Crystal, Space group, System, Functional, Result
Al5Sb3Se3, Pmm2, -, r2SCAN-L, harmonic mean of the directional hole effective masses 0.305 m₀
IrSiSe, P21/c, -, PET-MAD-S 1.6 (machine-learned potential), volume per atom 17.4 Å3/atom
TiAl₃, P6₃/mmc, -, PET-OMAD-S (machine-learned potential), volume per atom 15.4 Å3/atom
GaAl₃Sb₃As, Pmm2, -0.75% biaxial strain parallel to (100), r2SCAN meta-GGA, lowest Γ-point phonon frequency excluding acoustic modes (imaginary reported as negative) 64.33 1/cm
Nb₃Ta₂Mo₄, P-3m1, -, MACE-MPA-0 (machine-learned potential), elastic tensor component C44 112.2 GPa; νH 0.368; aggregate compressional wave velocity VP 5.587 km s⁻¹; transverse acoustic velocity vT in polycrystalline form 2.550 km s⁻¹; Debye temperature ΘD from the average sound velocity 332.8 K
Sc3Au2Rh, P4/mmm, -, r2SCAN meta-GGA, ρ × λ parallel to the c axis 12.77 10⁻¹⁶ Ω m²
InBAl₆N₈, P3m1, -, DFT (PBEsol), transverse acoustic velocity vT in polycrystalline form 3.951 km s⁻¹; Debye temperature ΘD from the average sound velocity 604.8 K
Li₃Y₆Al₂In, Immm, -, HSE12s, electronic density of states near the Fermi level (within about 0.4 eV) 0.597 states/eV per atom